Computed values

According to r²SCAN, Ga4Se3 (#58) has an electron density-of-states effective mass of 0.23 m_0, an electron effective density of states (Nc) at 300 K of 2.8e+18 cm^-3, a ΔE to next CB of 0.25 eV, a mh* of 0.44 m_0, a hole DOS mass mdh of 0.74 m_0 and a NV (300 K) of 1.6e+19 cm^-3.

According to r2SCAN+U, FrNiPdF5 (#74) has an electron density-of-states effective mass of 5.8 m_0, an electron effective density of states (Nc) at 300 K of 3.5e+20 cm^-3, a separation between the lowest conduction band and the next one of the same spin of 0.12 eV, a mh* of 1.5 m_0, a hole DOS mass mdh of 4.1 m_0 and a NV (300 K) of 2.1e+20 cm^-3.

According to r2SCAN+rVV10, FrCl (Pm-3m) has an electron density-of-states effective mass of 0.29 m_0, an electron effective density of states (Nc) at 300 K of 4e+18 cm^-3, a ΔE to next CB of 0.48 eV, a mh* of 3.2 m_0, a hole DOS mass mdh of 5.8 m_0 and a NV (300 K) of 3.5e+20 cm^-3.

According to r²SCAN, FeAsP (#31) has an electron density-of-states effective mass of 2.3 m_0, an electron effective density of states (Nc) at 300 K of 9e+19 cm^-3, a ΔE to next CB of 0.31 eV, a mh* of 2.0 m_0, a hole DOS mass mdh of 6.1 m_0 and a NV (300 K) of 3.8e+20 cm^-3.

At the r2SCAN+rVV10 level, Rb3TlPu2Se6 (C2/m) shows an electron density-of-states effective mass of 8.8 m_0, an electron effective density of states (Nc) at 300 K of 6.6e+20 cm^-3, a separation between the lowest conduction band and the next one of the same spin of 0.00 eV, an energy of the opposite-spin conduction band minimum above the CBM of 1.50 eV, a mh* of 2.2 m_0 and a hole DOS mass mdh of 2.6 m_0.

According to r2SCAN+rVV10, C28H20N4O10 (#2) has an electron density-of-states effective mass of 9.8 m_0, an electron effective density of states (Nc) at 300 K of 7.8e+20 cm^-3, a ΔE to next CB of 0.95 eV, a mh* of 20 m_0, a hole DOS mass mdh of 14 m_0 and a NV (300 K) of 1.3e+21 cm^-3.

At the r2SCAN+U+rVV10 level, K2MnI2Cl2 (#12) shows an electron density-of-states effective mass of 4.2 m_0, an electron effective density of states (Nc) at 300 K of 2.2e+20 cm^-3, a separation between the lowest conduction band and the next one of the same spin of 0.18 eV, a mh* of 3.0 m_0, a hole DOS mass mdh of 6.2 m_0 and a NV (300 K) of 3.9e+20 cm^-3.

At the r2SCAN+rVV10 level, C19H18N2O (#9) shows an electron density-of-states effective mass of 10 m_0, an electron effective density of states (Nc) at 300 K of 8.4e+20 cm^-3, a ΔE to next CB of 0.00 eV, a mh* of 11 m_0, a hole DOS mass mdh of 6.7 m_0 and a NV (300 K) of 4.3e+20 cm^-3.